Computed values

## trigonal BaSi2, +1.5% (10-10) biaxial strain, out-of-plane dimension fixed
SevenNet-0 (machine-learned potential) results
min. optical phonon freq. at Γ (imag. as negative): 75.37 cm⁻¹